crystal & space group & functional & formation enthalpy [eV per atom] \\
\hline
Zr2TiSnO8 & P2 & HSE06 & -2.97 \\
BaPtBi & P-6m2 & r2SCAN & -0.89 \\
Ti2In5 & P4/mbm & r²SCAN+rVV10 & -0.27 \\
Nd4As5Te3 & Pm & r²SCAN+rVV10 & -1.33 \\
TaGe & Pnma & r²SCAN+rVV10 & -0.10 \\
Pt2TiGa & I4/mmm & r2SCAN & -0.86 \\
NaNdO2 & I41/amd & r2SCAN & -2.89 \\
Li2Be(CN2)2 & P42/nnm & HSE06 & -0.62 \\
ScRu2Al & Fm-3m & r2SCAN & -0.60 \\
Mg6CdIn & P-6m2 & r2SCAN & -0.09 \\
CaP & P-62m & r2SCAN & -1.28 \\
IrPtB & P-3m1 & r²SCAN+D4 & -0.18 \\
Mn2FeNiCu & Cmmm & r2SCAN & 0.00 \\
KSi2N3 & C2/c & HSE06 & -1.00 \\
Li2FeGaTe4 & P-4m2 & r²SCAN+rVV10 & -0.50 \\
YSc2Se3I3 & Pmmn & r²SCAN+rVV10 & -1.80 \\
Tl3ReO5 & I4mm & r2SCAN & -1.34 \\
Lu2C2Te & C2/m & r²SCAN+rVV10 & -0.85 \\
LaNi5H4 & P3m1 & r2SCAN & -0.19 \\
Cu2BeSiSe4 & Pmn21 & r2SCAN & -0.49 \\
LaMg2Cd & Fm-3m & PBE & -0.19 \\
shandite Rh3Sn2S2 & R-3m & r2SCAN & -0.55 \\
Na2SnO2 & P21/c & r²SCAN+rVV10 & -1.61 \\
Sr2Rh2Ir3B4 & Fmmm & r2SCAN & -0.68 \\
SrGeTeO6 & P312 & HSE06 & -1.84 \\
pyrochlore La2Ti2O7 & Fd-3m & r2SCAN & -3.58 \\
CaMg(TeO3)2 & P21/c & r2SCAN & -1.97 \\
K3NaV2O7 & C2/m & r²SCAN+rVV10 & -2.50 \\
CaTeBrF & P4/nmm & r²SCAN+rVV10 & -2.46 \\
Cs2Al[B(OH)4](OH)4 & P-4 & r2SCAN & -1.70 \\
YCd2InS4 & R-3m & HSE06 & -1.14 \\
Na3LuI6 & C2 & r²SCAN+rVV10 & -1.47 \\